When a Ga vacancy in GaN (charge -1, spin 1, about Cs symmetry, nucleus: Ga with 4 N at 1.86 to 1.99 Å, 3.32 Å from the atom with the most spin, mean of 2 alike) is calculated with DD-PBE0 on HSE06 geometries (remark: the isotropic part lacks core polarization), the A_iso(⁶⁹Ga) is -6.18 MHz and the dipolar hyperfine coupling T(⁶⁹Ga) (A∥ = A_iso + 2T) is -0.21 MHz.